DFT results

At the r2SCAN+D3(BJ)-ATM level, a V_Sn⁰ center in YNbSn (P4/nmm, no. 129) (24-atom supercell, referenced to the pure elements) shows an E_f of 4.0 eV. At the DFT-r2SCAN level, the (100) surface of SrPdNiSb2 (P4/nmm) (4.5 Å film) shows a surface formation energy of 0.7 J/m².